First-principles data

We ran PBEsol on Heusler LiPd2Si and found that its computed energy gap is 0.00 eV.
When magnesium oxide (MgO) in Fm-3m, #225 (+1% biaxial strain in the (111) plane) is calculated with PBEsol, the computed energy gap is 4.42 eV. In experiments on unstrained MgO (rocksalt, Fm-3m), the band gap is 7.77 eV (300 K).
When CsCl-type rubidium bromide in Pm-3m, #221 (on the lattice of CsBr) is calculated with PBEsol, the computed energy gap is 3.65 eV. Measurements on unstrained RbBr (rocksalt, Fm-3m) find a band gap of 7.4 eV.
When halite (sodium chloride) is calculated with LDA, the computed energy gap is 4.78 eV. In the lab, NaCl (Fm-3m) shows a band gap of 9.1 eV.